## hexagonal silicon carbide (space group P63mc), B_Si at the Si core of the basal-plane 90° Shockley partial dislocation, 4H polytype, Burgers vector 1/3⟨1-100⟩, line along ⟨11-20⟩, glide plane (0001), core structure: glide set, with the double-period reconstruction, one defect per 12.3 Å of line
r2SCAN results
distance from B to its nearest atom (at the core, charge +1): 1.61 Å
Löwdin charge of B (at the core, charge +1): 0.18 e
distance of its best site from the core's centre (charge +1): 2.9 Å
excess Voronoi volume of its best site in the clean core (charge +1): -4.0 %

## amorphous InGaZnO4 cooled from the melt at 3 K/ps, O atom (bonded to 1 In and 3 Zn; 3.86 Å from the defect) at interstitial H (charge -1; as H on metal; nearest metals In at 1.9 Å, Zn at 1.9 Å, Zn at 2.5 Å, In at 3.2 Å and In at 3.3 Å)
r2SCAN results
remark: such values missed their lab check; a learned potential made the glass; usually not the lowest form at this charge; includes a lasting rearrangement of the glass
quadrupole coupling C_Q of ¹⁷O: -2.52 MHz
field-gradient asymmetry η: 0.45

## decomposition of chemisorbed or physisorbed N(CH3)2 to surface-bound CH3NCH2 and H on Al/Ni-terminated NiAl(110)
r2SCAN+rVV10//rev-vdW-DF2 results
remark: the same calculation in rev-vdW-DF2 missed its lab check
activation barrier from the adsorbed reactant: 0.73 eV

## the gas-phase dissociative ionization e⁻ + Si2H5 → SiH3SiH⁺ + H + 2 e⁻
r2SCAN-D4//ωB97X-D3(BJ) results
remark: not checked against measurements
thermochemical threshold energy at 0 K: 11.38 eV

## a-Ga-Zn-O (cation ratio Ga:Zn = 1:1), Zn atom (neighbours O at 1.92, 1.96 and 1.97 Å; H at 1.68 and 1.78 Å; nearest metal Ga at 3.10 Å; 1.68 Å from the defect) at an O vacancy holding two H (charge +1; as two H on metals; the missing O was bonded to 2 Ga and 1 Zn; nearest metals Ga at 2.0 Å, Zn at 2.0 Å, Ga at 2.4 Å, Zn at 3.1 Å and Ga at 3.2 Å)
LAK on r2SCAN geometries results
remark: a learned potential made the glass; the structure isn't a minimum in HSE06; the isotropic part lacks core polarization; this form is never the stable one in HSE06
isotropic ⁶⁷Zn hyperfine coupling: -41.8 MHz
principal ⁶⁷Zn hyperfine value (smallest in size): -30.3 MHz
principal ⁶⁷Zn hyperfine value (middle in size): -40.5 MHz
principal ⁶⁷Zn hyperfine value (largest in size): -54.5 MHz

## gaseous W(C2H4)(CO)5⁻, anion of: pentacarbonyl(ethylene)tungsten
ωB97M-V//ωB97X-D3(BJ) results
remark: the ion is at best metastable
ground-state spin multiplicity: 2

## β-Si3N4(0001) with 6.0 OH and 6.0 NH per nm², reaction O-H* + Hf(NEtMe)4 → O-Hf(NEtMe)3* + HNEtMe (Hf(NEtMe)4 = tetrakis(ethylmethylamido)hafnium), 1.50 nm² cell, gas at 10 Pa
transition-state theory on ωB97M-V//r2SCAN+rVV10 results
remark: r2SCAN+rVV10 missed its lab check on sticking probabilities; an upper limit; no saddle was found; the slab has a lower form
log10 of the net rate per site in s⁻¹, ignoring competing reactions (150 °C): 4.1
log10 of the net rate per site in s⁻¹, ignoring competing reactions (250 °C): 4.1
log10 of the net rate per site in s⁻¹, ignoring competing reactions (350 °C): 4.0
log10 of the net rate per site in s⁻¹, ignoring competing reactions (450 °C): 4.0

## bare Si(100), with buckled dimers (p(2×2)) versus dried amorphous SiO2, with strained, exposed Si and 1.4 free OH per nm², initial uptake of methylsilane with no inhibitor, precursor at 10 Pa
transition-state theory on rev-vdW-DF2//r2SCAN+rVV10 (no better than guessing on published processes) results
remark: this method missed its lab check on sticking probabilities; first steps on ideal surfaces, not a film's selectivity; one patch of a glass that a learned potential made; the limits are for a further step that takes 1 s or no time; the slab has a lower form; this approach missed its lab check on selectivity; uptake on bare Si may be too low
lower limit of log10 of the uptake rate on bare Si over that on dried SiO2 (400 °C): 2.1
lower limit of log10 of the uptake rate on bare Si over that on dried SiO2 (500 °C): 1.6
lower limit of log10 of the uptake rate on bare Si over that on dried SiO2 (600 °C): 0.2
upper limit of log10 of the uptake rate on bare Si over that on dried SiO2 (400 °C): 3.7
upper limit of log10 of the uptake rate on bare Si over that on dried SiO2 (500 °C): 4.6
upper limit of log10 of the uptake rate on bare Si over that on dried SiO2 (600 °C): 6.0

## clean (110) surface of RuAl, O atom (bonded to C, and to Ru of the surface; one of 3 alike) of intact adsorbed tricarbonyl(2,3-dimethylbutadiene)ruthenium, coverage 1.00 per nm²
PBEsol ΔSCF on r2SCAN+rVV10 geometries results
remark: its lab check passed, but had no case like this; at best metastable, as a reacted form is lower
core-level O 1s binding energy (from the Fermi level, calibrated to one measured line): 531.11 eV

## α-cristobalite SiO2(101) with 2.4 OSiMe3 and 2.4 OH per nm², O atom (in C5H2F6O2; bonded to H and C; donating an H bond to O) of reacted hexafluoroacetylacetone (enol) (turned into C6H5F6O2 (with CH3 from the slab, on Si)), coverage 0.61 per nm²
HSE06 ΔSCF on r2SCAN+rVV10 geometries results
remark: not checked against measurements; one of several forms of this termination; other products may be lower
core-level O 1s binding-energy shift (relative to O bonded to H and C in gaseous Hhfac): -2.15 eV

## Ag_Ru substitutional defect in amorphous Ru50Ta50, mean over sites
RPBE on r2SCAN geometries results
remark: not checked against measurements; a learned potential made the glass; only 1 site gave a value; sites were chosen for an easy hop of the host's atom
binding energy to a neighbouring Ru vacancy (positive if they attract): 0.19 eV
barrier to hop into a neighbouring Ru vacancy: 0.58 eV

## gas-phase reaction Co(tmeda)Cl2 → Co(tmeda)Cl + Cl, tmeda: tetramethylethylenediamine
RPBE//PBE0-D3(BJ) results
remark: not checked against measurements
reaction enthalpy at 298 K: 354.0 kJ/mol

## polar orthorhombic (Pca21) ZrO2 with Sc on 12.5% of the cation sites and Nb on 12.5% of the cation sites, stress-free, one quasi-random Zr24Sc4Nb4O64 cell, uniform polarization reversal with oxygen crossing the cation planes, through Pbcm
r2SCAN+rVV10 results
remark: not checked against measurements
switching barrier: 119.0 meV per formula unit
energy of the reversed state relative to the start, with the dopants left in place: 1.0 meV per formula unit
spontaneous polarization (half the charge switched along c): 67.0 μC/cm²

## zincite (zinc oxide), Pt_Zn, charge +2, spin 1, about C3v symmetry, nucleus: Zn with 4 O at 1.94 to 2.02 Å, 3.36 Å from the atom with the most spin, mean of 6 alike
HSE06 results
remark: the ground state is unsure
quadrupole coupling eQVzz/h of ⁶⁷Zn: 17.3 MHz
field-gradient asymmetry η: 0.13
net spin on the atom (in its Voronoi cell): 0.008 electrons
net s spin on the atom (in its PAW sphere): -0.001 electrons
net p spin on the atom (in its PAW sphere): 0.001 electrons
net d spin on the atom (in its PAW sphere): 0.008 electrons

## Al-doped HfO2/SiO2 gate stack on Si(001), O atom (bonded to 3 Hf at 2.01 to 2.16 Å; 4.6 Å into the amorphous HfO2 from the SiO2/HfO2 interface nearest the channel's upper face) in a stack
HSE06 results
remark: one small model of the interface
intrinsic-atomic-orbital (IAO) charge of O (ground state): -0.76 e

## amorphous indium zinc oxide (In:Zn = 1:3 in atomic ratio) with interstitial hydrogen, 28 sampled sites that can trap electrons, Fermi level at the conduction band minimum
HISS results
remark: a learned potential made the glass
share of sites whose stable charge is +1: 100 %